We ran DFT (PBE) on the (100) surface of ZrO2 (P42/nmc) (9.0 Å film) and found that its theoretical minimum direct band gap is 3.135 eV. Measurements on ZrO2 (tetragonal, P42/nmc) find a smallest direct gap of 5.87 eV (film, nanostructure, 5 nm layers in Al2O3 nanolaminate, Al2O3 absorption subtracted, optical transmission and reflection).
We ran AM05 on a (100) slab of P$_{2}$W (C2/m) (3.7 Å film) (remark: doubtful) and found that its near-Fermi-level density of states (DOS, window half-width ≈ 0.2 eV) is 0.391 states/eV per atom.
We ran DFT (PBE) on neutral antisite antimony on the gold sublattice in aurostibite (AuSb$_{2}$) (24-atom cell, Au-rich) (remark: doubtful) and found that its E$_{f}$ is 1.11 eV.
We ran HSE06@PBE on a (010) slab of Al$_{5}$As$_{3}$InP$_{3}$ (Cm) (17.9 Å film) and found that its theoretical minimum direct band gap is 2.189 eV.
We ran DFT (PBEsol) on ordered Sn$_{0.5}$Ge$_{0.5}$Te (Cm) and found that its shortest nearest-neighbor distance is 2.860 Å.
When lanthanum replacing calcium in BiCa$_{2}$NbO$_{6}$ (Amm2) (1 in 8) is calculated with DFT (PBEsol), the total spin moment per cell is 1 μ_B and the max. atomic spin moment m$_{s}$ is 0.072 μ_B.
When the (100) surface of InBAlAs3 (Imm2) (3.8 Å film) is calculated with hybrid DFT (HSE06), the theoretical minimum direct band gap is 1.284 eV.
When GeSb$_{4}$SnTe$_{8}$ (C2/m) is calculated with rev-vdW-DF2, the lattice constant a is 27.52 Å, the b-axis lattice constant is 4.329 Å, the unit-cell parameter c is 7.518 Å, the calculated density is 6.327 g/cm3, the average nearest-neighbor distance ⟨d$_{NN}$⟩ is 3.031 Å and the β angle of the conventional unit cell is 95.38 degrees.
We ran PET-MAD-S 1.6 (machine-learned potential) on a neutral vacancy on the mercury sublattice in Hg$_{3}$Li (P6$_{3}$/mmc) (24-atom cell, Li-rich) and found that its E$_{f}$ is 0.01 eV.
When As$_{3}$K$_{4}$Mg$_{4}$Sb (I4mm) is calculated with DFT (PBEsol), the calculated density is 2.996 g/cm3, the average nearest-neighbor distance ⟨d$_{NN}$⟩ is 2.979 Å, the lattice constant a is 6.497 Å, the unit-cell parameter c is 15.76 Å, the mean separation ⟨d⟩ between arsenic and its 4 closest neighbors is 2.724 Å and the mean separation ⟨d⟩ between antimony and its 4 closest neighbors is 2.884 Å.
We ran DFT (PBEsol) on a (110) slab of ordered Hf$_{0.5}$Ti$_{0.5}$Si$_{2}$ (F222) (4.3 Å film) (remark: doubtful: the average over energy may be far from the value at the Fermi level itself, and can even change the other way) and found that its near-Fermi-level density of states (DOS, window half-width ≈ 0.2 eV) is 0.459 states/eV per atom.
When Si substituting for P in luzonite-type InGa3P4 (P-43m) (6.25% Si) is calculated with DFT (PBE), the lattice constant a is 5.626 Å, the average nearest-neighbor distance at the 4-coordinate dopant site is 2.437 Å and the per-atom volume change ΔV/V$_{0}$ is 0.468 %.
When the (100) surface of T′-La2CuO4 (I4/mmm) (4.0 Å film) is calculated with DFT (PBE), the average nearest-neighbor distance ⟨d$_{NN}$⟩ is 2.118 Å, the distance between the top and bottom atomic planes of the slab is 2.057 Å and the shortest nearest-neighbor distance is 1.887 Å.
We ran DFT (PBE) on a neutral Ta vacancy in HfTaTe4 (P-3m1) (24-atom cell, from the pure elements) (remark: doubtful: it includes the strain energy of another functional's geometry) and found that its E$_{f}$ is 1.47 eV.
When PbZrO3 (P4mm) is calculated with DFT (PBE), the max. Γ phonon freq. (computed cell) is 774.3 cm^-1.
We ran DFT-LDA on the (110) surface of Fe2CoNiB2 (Fmm2) (5.3 Å film) and found that its net spin moment is 0.78 μB/atom.
We ran PET-OMat-S (machine-learned potential) on CdS$_{6}$Zn$_{5}$ (P31m) and found that its formation enthalpy is -0.78 eV atom⁻¹.
When Al$_{3}$GaN$_{2}$P$_{2}$ (Cmc2$_{1}$) is calculated with HSE06@PBE, the theoretical energy gap is 0.98 eV.
When Si$_{4}$VW (C2/m) is calculated with DFT (PBE), the volume is 13.3 Å³/atom.
We ran HSE06@PBE on a nanosheet of ordered W$_{0.5}$Mo$_{0.5}$Te$_{2}$ (Pmma) (1 layer) and found that its theoretical minimum direct band gap is 1.602 eV.
When a (001) slab of Al$_{2}$CuTi$_{3}$ (P2/m) (20.4 Å film) is calculated with DFT (PBE), the net spin moment is 0.15 μB/atom.
We ran rev-vdW-DF2 on a neutral oxygen monovacancy (V_O) (next to 2 Al) in bismuth cobalt aluminum oxide Bi2CoAlO6 (Pmm2) (30-atom cell) (remark: not the ground state) and found that its maximum host-atom displacement is 0.978 Å.
We ran MACE-MPA-0 (machine-learned potential) on BaInO$_{6}$SrTa (I4/mmm) and found that its volume is 14.6 Å³/atom.
When the (0001) surface of hexagonal diamond Sn (P63/mmc) (3.8 Å film, hydrogen-capped) is calculated with DFT (PBE), the VBM depth below vacuum is 4.88 eV.